We ran PBEsol on HSE06 geometries on Al on the N site in w-AlN (charge +3, spin 1/2, about C1 symmetry) (remark: this charge is never the stable one) and found that its net spin on all the Al atoms is 0.70 electrons and its net spin on all the N atoms is 0.30 electrons.

We ran HSE06 hybrid DFT on a Mg-on-Al substitution in sapphire (Al2O3) (charge +1, spin 1, about C1 symmetry) and found that its net spin on all the Al atoms is -0.04 electrons, its net spin on all the Mg atoms is 0.01 electrons and its net spin on all the O atoms is 2.04 electrons.

When a substitutional Al atom complexed with a substitutional Au atom in diamond cubic Si (space group Fd-3m, #227) (charge -1, spin 1/2, about Cs symmetry) is calculated with DD-PBE0 on HSE06 geometries, the net spin on all the Al atoms is 0.01 electrons, the net spin on all the Au atoms is 0.16 electrons and the net spin on all the Si atoms is 0.83 electrons.

When an Al-on-Si substitution complexed with a C-on-Si substitution in low quartz (SiO2) (charge 0, spin 1/2, about C1 symmetry) is calculated with PBEsol on HSE06 geometries, the net spin on all the Al atoms is 0.00 electrons, the net spin on all the C atoms is 0.00 electrons, the net spin on all the O atoms is 1.01 electrons and the net spin on all the Si atoms is -0.01 electrons.